At the ωB97X-D3(BJ) level, gaseous RhHCpBr shows a μ_tot of 6.14 D. According to ωB97M-V without VV10//ωB97X-D3(BJ), gaseous Ti(OMe)3(OSiMe3) (name: trimethoxo(trimethylsiloxo)titanium) has a μ_tot of 1.64 D. At the ωB97X-D3(BJ) level, gaseous Ti(GeH2Cl)Cl3 shows a μ_tot of 3.23 D. According to rev-vdW-DF2, gaseous Ti2(dmae)4(C2H4O2)2 (C2H4O2 has SMILES [O-]CC[O-]) (from the crystal with space group P1̄, Z = 1 per primitive cell) has a total dipole moment μ_tot of 0.89 D, a lowest harmonic vibrational frequency of 20 cm^-1, a mean Ti–O bond distance of 1.938 Å, a mean Ti–N bond distance of 2.454 Å and a mean bridged Ti···Ti interatomic distance of 3.320 Å. According to ωB97X-D3(BJ), gaseous Sn(HCOO)(CH3)3 has a μ_tot of 2.34 D. According to ωB97X-D3(BJ), gaseous Ti(NH2)3I has a μ_tot of 3.48 D. At the rev-vdW-DF2 level, gaseous C2F6Te2 (SMILES FC(F)(F)[Te][Te]C(F)(F)F) (from the P21/c crystal, 4 f.u. per primitive cell) shows a total dipole moment μ_tot of 2.16 D, a lowest harmonic vibrational frequency of 20 cm^-1, a mean Te-Te bond length of 2.686 Å and a mean Te–C bond distance of 2.217 Å. According to ωB97X-D3(BJ), gaseous Al(NH2)Cl2 has a μ_tot of 2.36 D.